As₂Se₅ (arsenic pentaselenide) (space group Fdd2) by MS0 => harmonic average of the effective mass of holes over crystal directions 2.087 m0